Simulation summary

ordered Si0.5Ge0.25Sn0.25 in R3m by r2SCAN -> calculated smallest valence-to-conduction band gap at the same k-point 0.270 eV
In4P2AsSb in R3m, neutral Sb_As, 32-site supercell, all Δμ = 0 relative to the elemental phases by PET-OMat-S (machine-learned potential) -> E_f 0.4 eV
In2Ga2SSe3 in P3m1, Pb_In (site 1 of 2), Pb doping level: 25% by PBE+D3(BJ) (remark: doubtful) -> total magnetic moment per cell 0.219 μB, highest spin magnetic moment among all atomic sites 0.042 μB
CaPd2P2 in I4/mmm, (100) slab, thickness t = 8.2 Å by PBE -> vacuum work function 3.8 eV
PdSn in Pnma, (001) slab, thickness t = 12.6 Å by r2SCAN+SOC -> vacuum work function 4.3 eV
Co, (10-10) film, about 11 Å thick by PBE -> magnetization M 1.7 μB/atom
MnAu2Al in Fm-3m, (110) slab, thickness t = 8.9 Å by PBE -> magnetization M 1.0 μB/atom
NbVC in P3m1, neutral B_i, 27-site supercell, all Δμ = 0 relative to the elemental phases by r2SCAN -> E_f -0.7 eV
Al4In4Sb7As in Fmm2 by PBEsol -> mh* (harmonic average over directions) 0.079 m₀, alloy formation enthalpy from the Fmm2 parent compounds In8Sb7As and Al8Sb7As 7.777 meV atom⁻¹
Ga2CO in P3m1 by MACE-MPA-0 (machine-learned potential) -> V/N 13 Å³/atom
ordered AlP0.4As0.6 in R3m by r2SCAN -> lattice constant a 3.955 angstrom, c lattice constant 48.45 angstrom
ordered GaSe0.5S0.5 in C2/m, freestanding sheet, 2L by PBE+D3(BJ) -> CBM depth below vacuum 3.9 eV
ordered AlAs0.5P0.5 in P-4m2 by HSE06@PBE -> calculated widest DOS gap near the Fermi level EF 1.918 eV, calculated ε(lowest unoccupied) − ε(highest occupied) 1.918 eV
ordered Al0.25In0.75N in Pm-3m by revPBE (remark: doubtful: it includes the strain energy of another functional's geometry) -> alloy formation enthalpy from the Fm-3m parent compounds AlN and InN 208.9 meV atom⁻¹
ordered Hf0.5Zr0.5O2 in Pban by PBE -> lattice constant a 5.100 angstrom, b lattice parameter 5.254 angstrom, c lattice constant 5.099 angstrom, mass per unit volume 8.111 g cm⁻³, average nearest-neighbor distance 2.062 angstrom, average distance from Zr to its 4 nearest neighbors 2.086 angstrom
TiNbCo2 in P4/mmm by PBEsol -> lattice constant a 4.227 angstrom, c lattice constant 2.997 angstrom, mass per unit volume 8.022 g cm⁻³, average nearest-neighbor distance 2.591 angstrom, average distance from Co to its 8 nearest neighbors 2.591 angstrom
PtSeTe in P3m1, (11-20) slab, thickness t = 7.8 Å by PET-OMat-S (machine-learned potential) -> E_surf 0.8 J m⁻²
Hg3SeTe2 in P3m1, (11-20) slab, thickness t = 4.5 Å by PBEsol -> calculated smallest valence-to-conduction band gap at the same k-point 1.260 eV
TiAl2, thin (010)-oriented layer, with a thickness of about 12 Å by PBE -> vacuum work function 4.3 eV
NiCuAl in P3m1, Cd substituting for Cu, 11.1% Cd by PBE -> N(E) within ~0.4 eV of EF 0.594 states/eV per atom
L12 HfRh3, (111) slab, thickness t = 11.2 Å by r2SCAN -> E_surf 2.3 J m⁻²
ruthenium (Ru), thin (10-10)-oriented layer, approx. thickness 9 Å, Mo instead of the outermost Ru by LDA -> average nearest-neighbor distance 2.605 angstrom, thickness between the outermost atoms 7.649 angstrom, nearest-neighbour separation between a substitutional atom and the host film 2.605 angstrom
Ag2HgSiTe4 in I-42m by PET-MAD-S 1.6 (machine-learned potential) -> enthalpy of formation -0.1 eV per atom
Tl3ClBr2 in P-6m2, under -2.4% of biaxial strain in the (0001) plane (on the ordered crystal's own axes) by PBE+rVV10L -> calculated widest DOS gap near the Fermi level EF 2.092 eV, calculated ε(lowest unoccupied) − ε(highest occupied) 2.092 eV